WZ GaAs by PBE+D3 => longitudinal speed of sound in a polycrystal 4.827 km/s, transverse speed of sound in a polycrystal 2.825 km/s, elastic Debye temperature 326.9 K [experiment: GaAs (F-43m): longitudinal speed of sound 5.24 km/s, transverse speed of sound 3.35 km/s (single crystal, 300 K, piezoelectrically active shear mode); GaAs (zincblende, F-43m): Debye temperature 345 K (0 K, from elastic constants)]
CoPtSi in F-43m, No. 216 by SevenNet-0 (machine-learned potential) => longitudinal speed of sound in a polycrystal 4.849 km/s, transverse speed of sound in a polycrystal 1.967 km/s, elastic Debye temperature 274.4 K
Zn3V in Pm-3m, No. 221 by MACE-MPA-0 (machine-learned potential) => longitudinal speed of sound in a polycrystal 5.438 km/s, transverse speed of sound in a polycrystal 2.999 km/s, elastic Debye temperature 412.4 K
TiSiO4 in F-43m, No. 216 by SevenNet-l3i5 (machine-learned potential) => longitudinal speed of sound in a polycrystal 8.629 km/s, transverse speed of sound in a polycrystal 3.625 km/s, elastic Debye temperature 442.5 K